Simulation summary

| Compound | System | Theory | Remark | Result |
|---|---|---|---|---|
| a free-standing (001) film of 6 cation layers cut from tetragonal (P42/nmc) HfO2 | indexed on a 3.6 × 3.6 × 5.2 Å cell, with 1 HCl taken up on each face per 25 Å² cell | r²SCAN+rVV10 | not checked against measurements; the film left that phase as it relaxed, and what it became depends on the search | average metal–oxygen bond distance for surface O bonded to 4 cations 2.19 Å; average Bader charge of 4-fold coordinated surface O -1.35 e; mean cation–OH bond distance for 2-fold coordinated OH at the surface 2.11 Å; average q_Bader of surface OH bound to 2 cations -0.66 e |
| substrate-free (10-11) slab of 6 cation planes cut from hexagonal La2O3 (space group P-3m1) | indexed on a 3.9 × 3.9 × 6.1 Å cell, 2×1 cell, with 5 H2O taken up on each face per 55 Å² cell | r²SCAN+rVV10 | not checked against measurements | average metal–oxygen bond distance for surface O bonded to 4 cations 2.44 Å; average Bader charge of 4-fold coordinated surface O -1.36 e; mean d(M–OH) for surface OH bonded to 1 cation 2.55 Å; average Bader charge of surface OH bonded to 1 cation -0.73 e; mean cation–OH bond distance for 2-fold coordinated OH at the surface 2.53 Å; average q_Bader of surface OH bound to 2 cations -0.76 e |